Simulation summary

When AuBS2 (I-42d) is calculated with vdW-DF2, the atomic volume is 18 Å^3/atom.
When Ca2LaNbO6 (C2/m) is calculated with PBEsol, the atomic volume is 14 Å^3/atom.
When KMg4SbBi2 (P4/mmm) (ε_[001] = +0.8%, uniaxial) is calculated with PBEsol+D3(BJ), the atomic volume is 29 Å^3/atom.
When ZnGaN2 (P-4m2) is calculated with HSE06, the atomic volume is 12 Å^3/atom.
We ran HSEsol on Y4Te3 (R-3m) and found that its atomic volume is 30 Å^3/atom.
We ran rev-vdW-DF2 on In3PSb2 (P3m1) and found that its atomic volume is 32 Å^3/atom.
We ran LDA on TiNb3Ru (R3m) and found that its atomic volume is 16 Å^3/atom.
When FrLi3S2 (P-3m1) (biaxial ε_∥ = -2%, (10-10) plane) is calculated with PET-MAD-S 1.6 (machine-learned potential), the atomic volume is 33 Å^3/atom.